Simulation summary

Crystal & Case & Theory & Remark & κ$_{lat}$ at room temperature with boundary scattering (L = 20 nm) [W/(m·K)] & κ$_{lat}$ at room temperature with boundary scattering (L = 100 nm) [W/(m·K)] & κ$_{lat}$ at room temperature with boundary scattering (L = 1000 nm) [W/(m·K)] \\
\hline
4H-SiC & substitutional tellurium on the carbon site, polytype 4H, quasicubic carbon site, 1×10^20 charge-neutral defects per cm³, mean over all directions & PBEsol (partly with r2SCAN force constants) + T-matrix and Boltzmann transport & the same calculation in r2SCAN missed its lab check; from a small supercell, whose images affect the defect strongly & 23.2 & 46.2 & 70.0 \\